GGA-PBEsol gives TaTi2Fe3Co3Si3 (Imm2) an energy of mixing from TiFeCoSi and TaFeCoSi in the F-43m structure of 2.724 meV/atom, a Poisson's ratio (Hill average) of 0.329, a longitudinal speed of sound in a polycrystal of 6.602 km/s, a transverse speed of sound in a polycrystal of 3.331 km/s and an elastic Debye temperature of 490.7 K.